DFT results

r²SCAN with half a core hole run on a-InGaZnO4 at a low density of 4.75 g/cm³, O atom (neighbours Zn at 1.98 Å (which has 4 O), Zn at 1.99 Å (4 O), Zn at 2.02 Å (4 O), In at 2.07 Å (5 O)), sample 5, generated by quenching, no defect introduced, smeared by 1 eV, energy axis anchored to the peak position measured for ZnO (remark: not checked against measurements; a learned potential made the glass) finished: peak cross-section of the O K-edge absorption (1st of 2 peaks) = 1.38 Mb, peak cross-section of the O K-edge absorption (2nd of 2 peaks) = 0.69 Mb
LAK with a full core hole on r²SCAN geometries run on amorphous Ga-Zn mixed oxide with a molar Ga-to-Zn ratio of 1:5, O atom (of a hydroxyl; neighbours Zn at 2.02 Å (which has 4 O), Zn at 2.11 Å (5 O), Zn at 2.12 Å (4 O); H at 0.968 Å; 0.97 Å from the defect) at interstitial H (charge +1; as a hydroxyl; nearest metals Zn at 2.3 Å, Zn at 2.4 Å, Zn at 2.5 Å, Zn at 2.7 Å and Zn at 2.7 Å), broadening of 1 eV, energy axis shifted so the ZnO peak matches experiment (remark: not checked against measurements; a learned potential made the glass; includes a lasting rearrangement of the glass) finished: peak cross-section of the O K-edge absorption (1st of 2 peaks) = 1.45 Mb, peak cross-section of the O K-edge absorption (2nd of 2 peaks) = 0.66 Mb